{"formula": "appearance of I⁺ from gaseous MgI(NH2) under electron impact (co-products: Mg(NH2) + 2 e⁻)", "xc": "CCSD(T)//ωB97X-D3(BJ)", "remark": "not checked against measurements", "thermodynamic threshold (T = 0 K) [eV]": 13.74}
{"formula": "formation of NH* and C* from CNH* on the Mo/N-terminated (001) facet of β-phase Mo2N", "xc": "RPBE//rev-vdW-DF2", "remark": "the program warned about an electronic state; the saddle has no imaginary mode on a rigid slab", "activation barrier relative to the adsorbed reactant [eV]": 1.40}
{"formula": "amorphous InGaZnO_x (In/Ga/Zn molar ratio 1/2/1)", "case": "O atom (neighbours Ga at 1.83 Å (which has 4 O), Ga at 1.90 Å (4 O), Zn at 2.08 Å (4 O); 2.48 Å from the defect) at an O vacancy (charge +2; the missing O was bonded to 1 In, 2 Ga and 1 Zn; nearest metals Ga at 2.4 Å, Zn at 2.5 Å, In at 2.5 Å, Ga at 2.8 Å and Ga at 3.6 Å)", "xc": "r²SCAN with half a core hole", "remark": "such values missed their lab check; a learned potential made the glass", "O K-edge XAS onset shift vs. the same atom in the defect-free structure [eV]": -0.20, "shift in the center of gravity of the O K-edge absorption relative to the same atom without the defect [eV]": -0.22}
{"formula": "InGaZnO4", "sg": "#10", "case": "N–F defect pair (N(O)–F(O)), Ga and Zn ordered in rows, charge +1, spin 1/2, on the O site with 2 Ga and 2 Zn at a mean 2.03 Å and the O site with 3 In and 1 Zn at a mean 2.12 Å, about Cs symmetry, nucleus: Ga with 4 O at 1.87 to 2.21 Å and 1 N at 1.92 Å, 1.92 Å from the atom with the most spin, mean of 2 alike", "xc": "HSE", "remark": "the isotropic part lacks core polarization", "A_iso(⁶⁹Ga) [MHz]": -123, "anisotropic part (A∥ − a_iso)/2 of the ⁶⁹Ga hyperfine interaction [MHz]": 1.48}
{"formula": "Ag single atom + V_S(top) in free-standing 1H-MoS2 monolayer", "case": "where it lands from above", "xc": "r²SCAN+rVV10", "remark": "this method missed its lab check", "height above the mid-plane of the sheet [Å]": 2.11}
{"formula": "diamond cubic Si", "case": "N–vacancy pair (Va(Si)–N(Si)), charge 0, spin 1/2, about Cs symmetry, nucleus: Si with 4 Si at 2.35 to 2.36 Å, 5.88 Å from the atom with the most spin", "xc": "r²SCAN on HSE06 geometries", "remark": "the isotropic part lacks core polarization", "isotropic part of the ²⁹Si hyperfine tensor [MHz]": -13.2, "²⁹Si anisotropic HFCC A_aniso (A∥ = A_iso + 2A_aniso) [MHz]": -1.72}
{"formula": "NH2/OH/NH-terminated a-Si2N2O (1.7, 3.4 and 3.4 groups/nm², respectively)", "case": "etch step (*NH)2(*O)SiF + HF(g) + NH3(g) → (*NH)(*O)SiF2 + *NH2 + NH3(g) (HF breaking the Si-N back bond, with NH3 as the proton's relay), at the Si that starts bonded to F at 1.59, O at 1.64, N at 1.69 and N at 1.71 Å, whose 1.71 Å bond breaks, 1.18 nm² cell", "xc": "HSE06-D3(BJ)//r²SCAN+rVV10", "remark": "r2SCAN+rVV10 missed its lab check on barriers; its edge-sharing tetrahedra may be unusually reactive; one patch of a glass that a learned potential made; one site of one small amorphous model; the surface is metastable, as it has a lower form", "reaction barrier measured from the adsorbed initial state [eV]": 0.43, "transition-state energy minus the sum of the isolated reactant energies [eV]": -0.82, "reverse barrier from the adsorbed products [eV]": 0.74, "overall energy barrier (largest increase from any state to a subsequent one, including desorption) [eV]": 0.43}
{"formula": "MoO2Br_ads on molybdenum (111)", "xc": "rev-vdW-DF2", "remark": "this method missed its lab check", "adsorption energy E_ads (negative = bound) [eV]": -7.01, "reaction energy to form it from solid molybdenum and gaseous HBr, H2O and H2 [eV]": -5.30}
{"formula": "SiH3 adsorbed on Si-terminated C54-TiSi2(111)", "xc": "RPBE//rev-vdW-DF2", "remark": "the same calculation in rev-vdW-DF2 missed its lab check", "energy of formation from SiH4(g) and H2(g) [eV]": 0.02}
{"formula": "amorphous In-Ga mixed oxide with a molar In-to-Ga ratio of 1:5", "case": "O atom (bonded to 2 In and 2 Ga; 3.97 Å from the defect) at interstitial H (charge -1; as H on metal; nearest metals Ga at 1.7 Å, In at 2.3 Å, Ga at 2.5 Å, In at 2.8 Å and In at 3.1 Å)", "xc": "HSE06 on r²SCAN geometries", "remark": "such values missed their lab check; a learned potential made the glass; usually not the lowest form at this charge", "¹⁷O quadrupolar coupling constant C_Q [MHz]": -3.10}
{"formula": "a-Al2SiO5", "case": "one N2 molecule, at one cell's bottleneck, in a ring of 3 Al, 3 Si and 6 O atoms, centred 1.95 Å from the nearest atom of the undisturbed glass, closest contact N to O 2.25 Å", "xc": "r²SCAN on r²SCAN+rVV10 geometries", "remark": "not checked against measurements; a learned potential made the glass; bonds of the glass change; the top is approximate, as no saddle converged", "E_a for permeation (highest transition state on the easiest route through the glass vs. the free gas) [eV]": 3.21}
{"formula": "clean GaN(000-1)-2×2 with Ga adatoms", "case": "reaction CH4(g) → CH3* + H* (dissociative adsorption; CH3 goes to the Ga adatom and H to the N rest atom) at an adatom and the nearest rest atom (bare Ga and bare N), 1.05 nm² cell", "xc": "r²SCAN+rVV10", "remark": "not checked against measurements", "binding energy before reaction (negative if bound) [eV]": -0.19, "reaction energy relative to the separated reactants [eV]": -2.55}
{"formula": "amorphous InGaZnO_x (In/Ga/Zn molar ratio 5/1/3)", "case": "In atom (bonded to 5 O; 3.78 Å from the defect) at an O vacancy holding one H (charge +1; as H on metal; the missing O was bonded to 3 In and 1 Zn; nearest metals Zn at 1.6 Å, In at 2.1 Å, In at 2.6 Å, Zn at 3.0 Å and In at 3.0 Å)", "xc": "HSE06 on r²SCAN geometries", "remark": "such values missed their lab check, which had only other elements; a learned potential made the glass", "indium-115 quadrupolar coupling C_Q [MHz]": -231}
{"formula": "the gas-phase dissociative ionization e⁻ + EtNH2 → NHEt⁺ (rearranged) + H + 2 e⁻", "case": "parent molecule: ethylamine", "xc": "CCSD(T)//ωB97X-D3(BJ)", "thermodynamic threshold (T = 0 K) [eV]": 9.57}
{"formula": "polar orthorhombic (Pca21) ZrO2 with Si on 6.25% of the cation sites", "case": "(111) film at +1% biaxial strain, one quasi-random Zr30Si2O64 cell", "xc": "GGA-PBEsol", "remark": "not checked against measurements; the polar phase is strongly distorted", "lattice constant a [Å]": 5.283, "lattice parameter b [Å]": 5.070, "c lattice parameter [Å]": 5.051}
{"formula": "the reaction Sc(C2H4)Cp2* → ScCp2* + C2H4* on Al/Sc-terminated Al3Sc(111)", "xc": "r²SCAN+rVV10//rev-vdW-DF2", "remark": "this method puts whole depositions too far uphill", "energy change of the surface reaction, each species adsorbed on its own [eV]": -0.43}
{"formula": "gas-phase dissociative ionization e⁻ + Si(OMe)3(OEt) → Si(OMe)3 + OEt⁺ (rearranged) + 2 e⁻", "xc": "B2GP-PLYP-D3(BJ)//ωB97X-D3(BJ)", "remark": "not checked against measurements", "thermodynamic threshold (T = 0 K) [eV]": 11.60}
{"formula": "amorphous SiO2 surface bearing 4.1 OH groups per nm²", "case": "reaction Ru(tmm)(CO)3 → Ru(tmm)(CO)2* + CO (Ru(tmm)(CO)3 = tricarbonyl(trimethylenemethane)ruthenium) at a full inhibitor layer of 2,2,6,6-tetramethyl-3,5-heptanedione (enol) (bound by Hthd + OH* → C11H19O2* + H2O; 1.4 per nm²), 1.45 nm² cell, gas at 10 Pa", "xc": "transition-state theory on optB88-vdW//r²SCAN+rVV10", "remark": "not checked against measurements; one patch of a glass that a learned potential made; the reference layer relaxed to a lower form; the separated products may be too high; the slab has a lower form; with estimated vibrations", "log10 of the first-order rate constant for desorption of the gaseous product in s⁻¹ at 250 °C": 12.7}
{"formula": "zinc-blende GaAs", "sg": "F-43m", "case": "interstitial Si, charge +2", "xc": "r²SCAN", "d(Si–As) for the 4 closest As atoms [Å]": 2.50, "k_stretch(Si–As) for the 4 nearest As atoms [eV/Å²]": 3.2, "d(Si–Ga) for the 6 closest Ga atoms [Å]": 2.98, "k_stretch(Si–Ga) for the 6 nearest Ga atoms [eV/Å²]": 2.0}
{"formula": "HfO2 (monoclinic, (001) orientation) on SiO2 (amorphous)", "case": "O atom (bonded to 1 Si at 1.59 Å and 1 Hf at 2.01 Å with an angle of 142°; 1.3 Å from the defect's centre; 0.4 Å into the amorphous SiO2 from the interface) at an O vacancy (charge +2; 0.2 Å into the monoclinic HfO2 from the interface) in a stack", "xc": "HSE", "remark": "one small model of the interface; includes a wider rearrangement of the stack; atoms move off their sites; the defect has rebonded away from its first site; not converged with the cell's size", "IAO-derived net atomic charge q(O) in the ground state [e]": -0.86}
{"formula": "hydroxylated monoclinic ZrO2(-111), with 4.5 bridging OH per nm²", "case": "band of the O-H stretch of weakly hydrogen-bonded OH bonded to two Zr (one mode per cell) at the reacting site after the step O-H* + MoO2Cl2 → O-MoO2Cl* + HCl, 1.3 nm² cell", "xc": "GGA-PBEsol", "remark": "not checked against measurements; the product may have lower forms", "IR intensity per cell with the field normal to the surface [km/mol]": 18}
{"formula": "reaction MoCl4* + SiH3* → MoCl3* + SiH3Cl* on Si-terminated hexagonal MoSi2(10-11)", "xc": "RPBE//rev-vdW-DF2", "remark": "this method puts whole depositions too far uphill; the surface itself rearranges", "energy change of the surface reaction, each species adsorbed on its own [eV]": -0.28}
{"formula": "SiO2 on Si0.75Ge0.25(001) strained to the silicon lattice", "case": "Si dangling bond (backed by two Si and one Ge, a model of the Pb1 centre) near the interface, 1.0 Å into the Si0.75Ge0.25 from interface 1, total charge 0, reaction: Si-H + H2O → Si-OH + H2", "xc": "RPBE", "remark": "one path at one site in one model; the products have a lower arrangement; not checked against measurements", "ΔE of the final state (reference: passivated site alone at q = 0 and free H2O) [eV]": 1.14}
{"formula": "Pt at the Cu(111)/β-Si3N4(0001) coincidence interface", "case": "one solute atom per 0.50 nm², matched at 9:1 surface cells, rotated by 0°, Si3N4 strained by -0.3% and -0.3%", "xc": "r²SCAN", "remark": "not checked against measurements; an idealized interface, with no sites tried inside the Si3N4; the conductor would break within itself first; the fracture surfaces are metastable; includes a transfer of charge that parted faces wouldn't have", "free-surface segregation energy of a solute from a substitutional site in bulk Cu to the Si3N4 fracture surface (negative if bound) [eV]": 1.05}